Computed values

## ordered BeS0.5Se0.5 (No. 115), Te(S) defect, sublattice concentration 1/16
DFT (PBEsol) results
substitution energy: 1.88 eV

## InGa2PSb2 (No. 8)
DFT (PBEsol) results
remark: without LO-TO splitting
ω_max(Γ): 337 cm^-1